DFT results

Crystal	Space group	System	Functional	Ionisation energy [eV]
ordered Sn₀.₅Si₀.₅O₂	I4̄	(1 0 0) facet, 5.3 Å thick layer	PBEsol	7.73